DFT results

| Formula | Case | Functional | Remark | Position of the +3/+2 level above the valence-band top of orthorhombic Hf0.5Zr0.5O2 [eV] |
|---|---|---|---|---|
| oxygen vacancy with an added sulfur atom near the interface of orthorhombic Hf0.5Zr0.5O2(100) deposited on amorphous SiO2 | in o-Hf0.5Zr0.5O2, 0.3 Å away from interface 1 | DFT-HSE06 | one site in one model; a metastable level; includes a wider rearrangement of the stack; this method missed its lab check | 1.38 |